Computed values

r2SCAN meta-GGA gives a free-standing 1.14 nm thick (110) film of WSi2 in I4/mmm (5 atomic layers, with 5.6 O atoms/nm² adsorbed in an ordered layer on the top face) (remark: this method missed its lab check on elements' work functions) an average work function of the top and bottom surfaces of 4.50 eV.

PBEsol on HSE06 geometries predicts that the carbon–hydrogen complex ($\mathrm{C_{B}}$–$\mathrm{H_{i}}$) in h-BN (at the measured lattice, charge +1, spin 1/2, about C3v symmetry, nucleus: H with 1 C at 1.20 Å, part of the defect and with the most spin) (remark: this charge is never the stable one) has a ¹H isotropic hyperfine coupling constant of 383 MHz, a ¹H anisotropic hyperfine constant b (A∥ = a + 2b) of 13.7 MHz and a ∫(ρ↑ − ρ↓) dV over the atom's Voronoi cell of 0.149 electrons.

PBEsol on r2SCAN geometries predicts that a substitutional chromium impurity at the palladium site in Pd$_2$Si in P$\bar{6}$2m (lowest-energy inequivalent site, rich limits bounded by the elemental phases or spontaneous vacancy formation, competing compounds not considered) (remark: not checked against measurements) has a solution energy of Cr under Pd-rich conditions, relative to bulk Cr of 1.55 eV and a solution energy of Cr under Si-rich conditions, relative to bulk Cr of 0.41 eV.

RPBE on r2SCAN geometries gives zirconium diffusing by the vacancy mechanism in RuAl in Pm$\bar{3}$m (substituting for Al, as a complex with a vacant Al site) (remark: the same calculation in r2SCAN missed its lab check; a structure wasn't relaxed in its final electronic state; an upper bound; the vacancy wasn't relaxed in its final electronic state) a diffusion activation energy at constant vacancy concentration of 2.87 eV.

r2SCAN with semicore states gives an O atom (bonded to 2 In and 2 Zn at 1.93 to 2.25 Å) in amorphous In-Zn mixed oxide with a molar In-to-Zn ratio of 1:2 (quenched structure 3, no defects) (remark: such values missed their lab check; a learned potential made the glass) a C_Q (e²qQ/h) of ¹⁷O of -1.52 MHz.

r2SCAN+rVV10 gives the nonpolar orthorhombic Pbcn polymorph of HfO$_2$ at cation fractions of 3.12% Sc and 3.12% P (cell and ions relaxed to zero stress, single Hf$_{30}$ScPO$_{64}$ SQS cell) (remark: not checked against measurements) a ΔE vs. Pca2_1 of 58.9 meV per formula unit.

r2SCAN meta-GGA predicts that an O atom (bonded to 4 Zn; 3.07 Å from the defect) at interstitial H (charge -1; as a hydroxyl; nearest metals Zn at 2.4 Å, Zn at 2.4 Å, Zn at 2.4 Å, Zn at 2.6 Å and Zn at 2.7 Å) in amorphous In-Zn mixed oxide with a molar In-to-Zn ratio of 1:5 (remark: such values missed their lab check; a learned potential made the glass; metals trap two of the electrons, and in HSE06 such forms are almost never as stable as charge +1; includes a lasting rearrangement of the glass) has a C_Q (e²qQ/h) of ¹⁷O of 1.31 MHz and an EFG asymmetry parameter η of 0.64.

r2SCAN+rVV10 gives a shorted capacitor of wurtzite Al0.67Sc0.33N (0001) between Ni(111) electrodes (8 cation planes thick, ordered alloy with zigzag chains of the rarer cation, fcc Ni strained to fit the film, abrupt single-domain model) (remark: the same calculation in HSE06 missed its lab check) an electron barrier height for polarization directed away from the interface of 1.58 eV, an electron Schottky barrier height with polarization pointing toward the interface of 1.64 eV, a hole barrier Φ$_h$ at the interface with negative bound polarization charge of 1.72 eV and a hole barrier Φ$_h$ at the interface with positive bound polarization charge of 1.65 eV.